Calculated properties

## bilayer WSe2 (0° twist, halfway between AbA BcB and AbA CaC), stacking listed bottom to top, anions in uppercase
optB86b-vdW results
remark: not checked against measurements; sensitive to the choice of valence shells
stacking energy relative to AbA BcB: 15.81 meV per unit cell
d_int (distance between the layers' facing atomic planes): 3.313 Å